First-principles data

crystal  space group  system  method  remark  result
Co2Pt2Cu3  C2/m  +0.75% biaxial strain in the (001) plane  HSE03  -  DOS near E_F (about ±0.2 eV) 0.333 states/eV per atom; spin polarisation near the Fermi level -28.67 %; largest local magnetic moment (spin contribution) 2.329 μ_B
Ni2In  Cmcm  -  DFT (LDA)  -  DOS near E_F (about ±0.2 eV) 0.716 states/eV per atom
Ta7Ru  I4/mmm  -  DFT (r2SCAN)  -  DOS near E_F (about ±0.2 eV) 0.823 states/eV per atom; G_Hill 68.90 GPa; Young's modulus (Voigt–Reuss–Hill average) 186.9 GPa; single-crystal elastic constant C11 302.9 GPa; single-crystal elastic constant C12 177.7 GPa; single-crystal elastic constant C13 170.3 GPa
ScAg5As  P4/mmm  -  DFT (LDA)  -  DOS near E_F (about ±0.2 eV) 0.557 states/eV per atom
NbWCN  P3m1  at 12 GPa  LAK  -  DOS near E_F (about ±0.2 eV) 0.429 states/eV per atom
Ni2PdSn4  R-3m  -  DFT (r2SCAN)  -  DOS near E_F (about ±0.2 eV) 0.331 states/eV per atom
MoCo3SiGe3  P1  at 2.5 GPa  DFT-PBEsol  -  DOS near E_F (about ±0.2 eV) 0.819 states/eV per atom
WTe3  Cmcm  -  HISS+SOC  -  DOS near E_F (about ±0.2 eV) 0.242 states/eV per atom
TcF6 (technetium(VI) fluoride)  R-3  at 4 GPa  rVV10  -  DOS near E_F (about ±0.2 eV) 1.547 states/eV per atom
Nb4V  I4/m  -  TM  -  DOS near E_F (about ±0.2 eV) 1.593 states/eV per atom
CeGa  Cmcm  +2% biaxial strain in the (001) plane, other dimensions held  DFT-PBEsol  doubtful  DOS near E_F (about ±0.2 eV) 4.211 states/eV per atom
TlPtBiO6  P312  +1.6% biaxial strain in the (10-10) plane, other dimensions held  DFT (r2SCAN)  -  DOS near E_F (about ±0.2 eV) 0.182 states/eV per atom; strain energy 5.288 meV per atom; mean in-plane normal stress in the tension-positive convention 4.182 GPa
γ-MoC  P-6m2  -  SCAN  -  DOS near E_F (about ±0.2 eV) 0.196 states/eV per atom; average Fermi velocity 5.818 10⁵ m/s
CaLaN  P4/nmm  on the lattice of BaLaN  optB88-vdW  -  DOS near E_F (about ±0.2 eV) 0.496 states/eV per atom
Y5AgIn4  P4/mmm  -  AM05  -  DOS near E_F (about ±0.2 eV) 0.742 states/eV per atom
UAgGa  P63/mmc  -  WC  -  DOS near E_F (about ±0.2 eV) 1.379 states/eV per atom; spin polarisation near the Fermi level 49.84 %; largest local magnetic moment (spin contribution) 2.241 μ_B
PdSn  Pnma  +0.8% uniaxial strain along [010]  DFT-PBEsol  -  DOS near E_F (about ±0.2 eV) 0.238 states/eV per atom
CrV3P4  Pm  +1% biaxial strain in the (001) plane  hybrid DFT (HSE06)  -  DOS near E_F (about ±0.2 eV) 0.404 states/eV per atom; strain energy 2.226 meV per atom; mean in-plane normal stress in the tension-positive convention 2.707 GPa
Ba3Hg4Ge2  C2/m  -  DFT-PBEsol  -  DOS near E_F (about ±0.2 eV) 0.431 states/eV per atom
FeCoIn  P3m1  -  DFT-PBEsol  -  DOS near E_F (about ±0.2 eV) 0.932 states/eV per atom; spin polarisation near the Fermi level -47.30 %; largest local magnetic moment (spin contribution) 2.659 μ_B; magnetocrystalline anisotropy energy (positive for an easy axis) 0.032 meV per atom; uniaxial magnetocrystalline anisotropy constant K_u (positive for easy axis) 0.380 MJ/m³; orbital magnetic moment of the most magnetic element 0.068 μ_B
rock-salt scandium monophosphide  -  -  DFT-PBEsol  -  DOS near E_F (about ±0.2 eV) 0.131 states/eV per atom
ordered Mg0.2Zn0.8Se  I4/mmm  -  DFT (r2SCAN)  -  DOS near E_F (about ±0.2 eV) 0.197 states/eV per atom
CsMnF6  R-3m  on the lattice of CsReF6  DFT (r2SCAN)  doubtful: the average over energy may be far from the value at the Fermi level itself, and can even change the other way  DOS near E_F (about ±0.2 eV) 0.787 states/eV per atom
Zr2NbCo2  Immm  -  DFT (r2SCAN)  -  DOS near E_F (about ±0.2 eV) 0.848 states/eV per atom; G_Hill 43.03 GPa; Young's modulus (Voigt–Reuss–Hill average) 118.5 GPa; ν_H 0.377; speed of sound (longitudinal, polycrystalline) 5.297 km s⁻¹; S-wave velocity of the polycrystalline material 2.356 km s⁻¹